Pd on free-standing 1L h-BN with a single-ring hexavacancy | rev-vdW-DF2 on r2SCAN+rVV10 geometries (remark: the same calculation in r2SCAN+rVV10 missed its lab check) | binding energy at the most stable site, relative to the free atom (positive = bound) 5.56 eV | ΔE_min (ref. adatom on pristine sheet) -4.45 eV
Zr-doped o-HfO2 (Pca2₁) at 50% of the cation sites, with the dopants layered in successive adjacent cation planes perpendicular to b, stress-free, Hf16Zr16O64 cell | PBEsol | lattice parameter a 5.242 Å | b-axis lattice constant 5.035 Å | unit-cell dimension along the c axis 5.056 Å